Within DFT (r2SCAN), scandium(III) sulfide in P2<sub>1</sub>/m, monoclinic is found to have a highest Γ-point phonon frequency of the simulation cell of 385.8 cm⁻¹.

AlGaV2O8 in C2/m was studied in r2SCAN0, where its calculated band-gap energy equals 5.80 eV.